Computed values

compound & system & theory & core-level Sn 3d5/2 binding-energy shift (relative to Sn bonded to 4 C in gaseous SnMe4) [eV] \\
\hline
gaseous tin dichloride (SnCl2) & Sn atom (bonded to 2 Cl), isolated molecule & all-electron r²SCAN ΔSCF on r²SCAN+rVV10 geometries & 2.91 \\